Computed values

[r²SCAN] NbVO5 [Pmn2_1, no. 31], -1% uniaxial strain parallel to [010]: longest Nb–X distance (X = first-shell neighbor) = 1.947 Å, average strain perpendicular to the loading direction = 0.166 %
[r²SCAN] TaNb2Ru9 [Cmmm], +1.6% biaxial strain in the (100) plane: longest Nb–X distance (X = first-shell neighbor) = 2.785 Å, strain along the (100) plane normal = -1.105 %
[PBE+D3(BJ)] Nb2MoReS8 [Pmm2, no. 25], +1.6% uniaxial strain parallel to [100]: longest Nb–X distance (X = first-shell neighbor) = 2.459 Å, average strain perpendicular to the loading direction = -0.273 %
[r²SCAN] Sr2Nb2O7 (strontium pyroniobate) [Cmc2_1, no. 36], -1.5% (100) biaxial strain: longest Nb–X distance (X = first-shell neighbor) = 2.284 Å, strain along the (100) plane normal = 0.878 %
[PBE+D3(BJ)] NbW3S3Se5 [Pm, no. 6], +1.2% (001) biaxial strain: longest Nb–X distance (X = first-shell neighbor) = 2.593 Å, strain along the (001) plane normal = -0.399 %
[r²SCAN] Ta3Zr2NbN3 [Cm, no. 8], +1% (001) biaxial strain: longest Nb–X distance (X = first-shell neighbor) = 2.219 Å, strain along the (001) plane normal = -0.755 %
[r²SCAN] HfTiNb2Si4 [Pm, no. 6], +0.75% (100) biaxial strain: longest Nb–X distance (X = first-shell neighbor) = 2.821 Å, strain along the (100) plane normal = -0.430 %
[r²SCAN] Nb4As3P [C2, no. 5], +0.8% (010) biaxial strain: longest Nb–X distance (X = first-shell neighbor) = 2.645 Å, strain along the (010) plane normal = -0.711 %
[r²SCAN] TaNb4N5 [Cm, no. 8], +3% (001) biaxial strain: longest Nb–X distance (X = first-shell neighbor) = 2.307 Å, strain along the (001) plane normal = -1.669 %
[GGA-PBEsol] VNbO4 [Cmmm, no. 65], +1.6% (001) biaxial strain: longest Nb–X distance (X = first-shell neighbor) = 2.020 Å, strain along the (001) plane normal = -1.393 %
[r²SCAN] Rb2TaNbO6 [Pmm2, no. 25]: longest Nb–X distance (X = first-shell neighbor) = 2.243 Å
[GGA-PBE] TaNbP2 [Imm2], +0.5% uniaxial strain along [100]: longest Nb–X distance (X = first-shell neighbor) = 2.546 Å, average strain perpendicular to the loading direction = -0.169 %